| Crystal | Symmetry | Method | Result |
|---|---|---|---|
| V₆Cr₅Ru | #71 | r²SCAN | 3d-projected local density of states at the Fermi level per eV per vanadium atom 0.76; 3d-projected local density of states at the Fermi level per eV per chromium atom 0.51; 4d-projected local density of states at the Fermi level per eV per ruthenium atom 0.16 |
| TiNbSn | P63/mmc | r²SCAN | 3d-projected local density of states at the Fermi level per eV per titanium atom 1.25; 4d-projected local density of states at the Fermi level per eV per niobium atom 1.01; 5s-projected local density of states at the Fermi level per eV per tin atom 0.019; 5p-projected local density of states at the Fermi level per eV per tin atom 0.14 |